{"compound": "Zr2Ir3In2", "space_group": "R-3m", "method": "GGA-PBEsol", "density of states within about 0.2 eV of the Fermi energy [states/eV per atom]": 0.322, "arithmetic mean of the Voigt and Reuss shear moduli [GPa]": 53.40, "VRH Young's modulus [GPa]": 144.6, "elastic constant C11 [GPa]": 254.6, "elastic constant C12 [GPa]": 130.4, "elastic constant C13 [GPa]": 120.8}
{"compound": "Ta3In", "space_group": "P4/mmm", "method": "PET-MAD-S 1.6 (machine-learned potential)", "atomic volume [A^3/atom]": 18.7}
{"compound": "Y2NiGe", "space_group": "Amm2", "method": "r²SCAN", "atomic volume [A^3/atom]": 21.7}
{"compound": "α-AgAlO2", "system": "under biaxial strain of +1.6% in the (0001) plane", "method": "PET-MAD-S 1.6+D3(BJ) (machine-learned potential)", "energy difference ΔE with respect to the unstrained lattice [meV/atom]": 6.426, "average in-plane stress (σxx + σyy)/2 (tensile > 0) [GPa]": 5.690}
{"compound": "NbSn2S2Se4", "space_group": "P3m1", "method": "r2SCAN+rVV10", "lowest zone-center optical phonon frequency (negative if imaginary) [cm-1]": 20.80}
{"compound": "BaZnGa2Al", "space_group": "I-4m2", "system": "[001] axis strained uniaxially by +1%", "method": "HSE06", "computed VBM–CBM gap [eV]": 0.00}
{"compound": "ZnSiO3", "space_group": "R3c", "method": "LDA", "remark": "doubtful: it includes the strain energy of another functional's geometry", "ΔEf [eV atom⁻¹]": -2.48, "measured": "ZnSiO3 (phase not stated): formation enthalpy -1262 kJ/mol"}
{"compound": "Ca4AsSbO", "space_group": "I4mm", "system": "under biaxial strain of +0.8% in the (100) plane", "method": "HSE06", "computed minimum direct band gap [eV]": 2.007, "energy difference ΔE with respect to the unstrained lattice [meV/atom]": 1.092, "average in-plane stress (σxx + σyy)/2 (tensile > 0) [GPa]": 0.882}
{"compound": "TiO", "space_group": "P-62m", "method": "r²SCAN", "density of states within about 0.2 eV of the Fermi energy [states/eV per atom]": 0.109}
{"compound": "TaHfMo2P4", "space_group": "Pmm2", "method": "PET-OMAD-S (machine-learned potential)", "ΔEf [eV atom⁻¹]": -0.94}
{"compound": "CdZn3S3Te", "space_group": "Cm", "system": "[100] axis strained uniaxially by +1.5%", "method": "HSE06", "computed minimum direct band gap [eV]": 1.153, "energy difference ΔE with respect to the unstrained lattice [meV/atom]": 1.122, "axial stress under uniaxial loading (tensile positive) [GPa]": 1.035}
{"compound": "ScAu2Sb", "space_group": "I4/mmm", "method": "WC", "density of states within about 0.2 eV of the Fermi energy [states/eV per atom]": 0.406, "average vF [10⁵ m/s]": 7.242}
{"compound": "IrAg2CuAl4", "space_group": "P3m1", "system": "[11-20] axis strained uniaxially by +0.8%", "method": "r²SCAN", "atomic volume [A^3/atom]": 15.7}
{"compound": "Ag3Sb", "space_group": "Pmmn", "system": "+1.5% biaxial strain in the (010) plane", "method": "LDA (VWN)", "density of states within about 0.2 eV of the Fermi energy [states/eV per atom]": 0.243}
{"compound": "BeZn2O3", "space_group": "Imm2", "method": "PET-OMat-S (machine-learned potential)", "lowest zone-center optical phonon frequency (negative if imaginary) [cm-1]": 116.2}
{"compound": "PdPtTe10", "space_group": "P-1", "method": "GGA-PBEsol", "B0 [GPa]": 48}
{"compound": "BaRhIrSn2", "space_group": "I-4m2", "method": "LDA", "atomic volume [A^3/atom]": 22.8}
{"compound": "Sr3CoO6", "space_group": "C2/m", "system": "on the lattice of Ba3CoO6", "method": "GGA-PBEsol", "remark": "without LO-TO splitting", "ω_max(Γ) [cm-1]": 601}
{"compound": "LiNbO3-type ZnGeO3", "method": "rigid-ion Morse (force field)", "energy relative to the R-3 phase [meV/atom]": -25.33}
{"compound": "Hg3STe2", "space_group": "P3m1", "method": "r²SCAN", "atomic volume [A^3/atom]": 32.2}
{"compound": "LiCa2AgBr6", "space_group": "R3", "method": "PET-MAD-S 1.6 (machine-learned potential)", "arithmetic mean of the Voigt and Reuss shear moduli [GPa]": 10.89, "VRH Young's modulus [GPa]": 28.85, "elastic constant C11 [GPa]": 39.95, "elastic constant C12 [GPa]": 20.71, "elastic constant C13 [GPa]": 20.43, "elastic constant C33 [GPa]": 43.39}
{"compound": "ordered Mg0.5Zn0.5Se", "space_group": "Pmn21", "method": "r²SCAN", "volumetric mass density [g/cc]": 4.064, "average nearest-neighbor distance ⟨dNN⟩ [Å]": 2.485, "unit cell dimension a [Å]": 4.136, "b [Å]": 7.196, "lattice constant c [Å]": 6.798, "avg. distance from Mg to its 4 NNs [Å]": 2.558}
{"compound": "wolframite-type InVO4", "space_group": "P2/c", "system": "under biaxial strain of -1.5% in the (100) plane", "method": "HSE06", "computed VBM–CBM gap [eV]": 3.14}
{"compound": "Na3Ba2CaP2As", "space_group": "Amm2", "method": "r²SCAN", "computed minimum direct band gap [eV]": 1.537}